Simulation summary

Q: What does PET-OMat-S (machine-learned potential) give for the (110) facet of cubic ZnS (3.8 Å film)?
A: The surface energy per unit area is 0.32 J/m2.

Q: What does DFT (LDA) give for a slab model of the (001) surface of MnSe (about 10 Å thick, with Fe for the outermost Mn)?
A: The average nearest-neighbor distance ⟨dNN⟩ is 2.411 Å, the vertical height h between the lowest and highest atoms is 7.857 Å and the minimum distance d_min from a substitution site to any atom in the rest of the slab is 2.381 Å.

Task: estimate the rSCAN result for TeS3 (Im-3m).
Answer: density of states N(E) averaged over approximately EF ± 0.2 eV 0.578 states/eV per atom

Q: What does DFT (LDA) give for ZrNiAl-type AlPdY (remark: doubtful: it relaxed to a cell whose proportions differ from the given one's by over 8%)?
A: The ΔEf is -0.91 eV atom⁻¹.

Q: What does r2SCAN+SOC give for the (100) facet of Al4CuRu (#97) (5.9 Å film)?
A: The electron work function is 4.12 eV.

Q: What does r2SCAN+rVV10 give for the (11-20) facet of AlGaSb2 (#156) (8.8 Å film)?
A: The EA is 3.99 eV.

Q: What does DFT (PBEsol) give for an I(Te) center in a sheet of BiSbSe2Te (25% I)?
A: The electron work function is 4.63 eV.

Task: estimate the rev-vdW-DF2 result for a neutral Mo vacancy (site 1 of 4) in Mo4SeTe7 (Pm) (24-atom cell, from the pure elements).
Answer: energy of formation 2.93 eV